First-principles data

hydroxylated monoclinic HfO2(001), with 7.6 bridging OH per nm², surface O atom (bonded to 2 Hf, and to Si of the adsorbate; 0.7 Å below the adsorbate-free surface's top heavy atom; one of 2 alike) beside the adsorbed product of the step O-H* + Si2Cl6 → O-Si(SiCl3)Cl2* + HCl (SiCl3 = trichlorosilyl), coverage 0.95 per nm² by r2SCAN+rVV10 (remark: the product may have lower forms) -> min. O-Hf bond distance 2.13 Å, largest bonded O–Hf distance 2.20 Å, substrate–adsorbate bond distance d(O–Si) 1.72 Å